Computed values

compound	space group	system	functional	remark	specific surface energy [J/m^2]
V3Tc4Mn(211) surface	Im-3m, no. 229	-	r2SCAN+rVV10	-	3.48
La2MoO6	I-42m	(102) surface	r²SCAN	-	0.66
La3Mn2N6(110) surface	I4/mmm, no. 139	-	r²SCAN	-	0.81
V2CrAl(110) surface	F-43m, no. 216	-	r²SCAN	-	2.13
chalcopyrite CdSiAs2	I-42d	(102) surface	r²SCAN	-	0.65
Rb3NbTe4(110) surface	I-43m, no. 217	-	r2SCAN+rVV10	-	0.26
VP(110) surface	I41md, no. 109	-	r²SCAN	-	2.24
Nb4WMo2Bi	Pmmm	(100) surface	r²SCAN	-	1.94
Mn2GeC(20-23) surface	P63/mmc, no. 194	-	r²SCAN	-	1.45
hexagonal VSi2(11-20) surface	-	-	r²SCAN	-	2.22
ScMnAu4(210) surface	P4/mmm, no. 123	-	r²SCAN	-	1.31
W3Al(110) surface	Pm-3n, no. 223	-	r²SCAN	-	3.22
Mn2CuGa(110) surface	P4/mmm, no. 123	-	r²SCAN	-	1.36
AsTeCl(01-12) surface	P3c1, no. 158	-	r2SCAN+rVV10	perhaps lowered by a distortion	0.29
CoAs2	Pnnm	(101) surface, no spin	r²SCAN	-	1.03
NbFe4Si2(201) surface	P42/mnm, no. 136	-	r²SCAN	perhaps lowered by a distortion	2.13
Sr2FeRuO6(100) surface	C2/m, no. 12	-	r²SCAN	may be polar	1.27
NO2	Pnma	(210) surface	r2SCAN+rVV10	-	0.18
Ca4MgPtSi2	I4/mcm	(110) surface	r²SCAN	-	1.00
TiMnGe(0001) surface	P-62m, no. 189	ISPIN = 1	PBEsol	-	2.71
Ti6Mo2Ge(11-23) surface	R-3, no. 148	-	r²SCAN	-	1.94
MgMo3Co4Ge4(112) surface	I-42m, no. 121	ISPIN = 1	r2SCAN+rVV10	may be polar	2.46
Mn2O3(01-12) surface	R-3, no. 148	-	r2SCAN+U	perhaps lowered by a distortion	1.20
Fe5Co2Al7(10-1) surface	P2/m, no. 10	-	r²SCAN	-	2.32